Simulation summary

Task: estimate the rev-vdW-DF2//r2SCAN+rVV10 result for the reaction MoCl5 → MoCl4* + Cl* at a full inhibitor layer of 1-hexene (bound by BuCHCH2 → C6H11* + ½ H2; 0.7 per nm²) on clean Mo(110) (slab cell with a surface area of 1.54 nm²) (remark: not checked against measurements; other bonds change too).
Answer: energy change of reaction from isolated reactants to adsorbed products -9.53 eV

Task: estimate the RPBE//rev-vdW-DF2 result for the reaction CHOH* → HCO* + H* on Ru(10-15) (remark: not checked against measurements).
Answer: ΔEr (each adsorbed species calculated separately) -0.50 eV